* rearranged form of bare monoclinic HfO2(001), recoil ejection of Hf from the surface, kick 50° from the outward normal at a random open azimuth to the Hf atom, which has 5 Hf-O bonds to the surface and lies 0.92 Å below the highest atom, 1.06 nm² cell at 0 K, one trajectory after a recoil of 41.04 eV, the departing fragment being the kicked atoms with any ligands that hung on them, less any that have broken away: r2SCAN molecular dynamics (remark: may be off, as the trajectory didn't conserve energy well) fragment magnetic moment from atomic-sphere integration, t = 12.3 fs 0.00 μ_B, fragment magnetic moment from atomic-sphere integration, t = 25.65 fs 0.00 μ_B, fragment magnetic moment from atomic-sphere integration, t = 38.64 fs 0.00 μ_B, fragment magnetic moment from atomic-sphere integration, t = 54.2 fs 0.00 μ_B, fragment magnetic moment from atomic-sphere integration, t = 71 fs 0.00 μ_B, fragment magnetic moment from atomic-sphere integration, t = 90.57 fs 0.00 μ_B